DFT results

Crystal; Symmetry; Case; Method; Remark; Result
(10-10)-oriented WN surface; P63mc; thickness t = 7.5 Å; MACE-MPA-0 (machine-learned potential); -; specific surface energy 1.6 J/m^2
CdHgS2; P3m1; P substituting for S (next to 1 Cd and 3 Hg), 1 in 18; DFT (PBE); -; substitution energy 1.5 eV
graphite (C); P63/mmc; neutral H interstitial, 36-atom cell; SCC-DFTB+LJ (tight binding); doubtful: the moment doesn't fit the electron count, so bands are partly filled on this k-mesh; "net magnetic moment of the simulation cell (spin only) 0.503 μB; max. atomic spin moment ms 0.075 μB"
GaAl3P4; P-43m; -; DFT (PBE); -; "highest phonon frequency at q = 0 for the cell used in the calculation 425.1 cm^-1; formation energy referenced to the F-43m phases of GaP and AlP 2.253 meV per atom"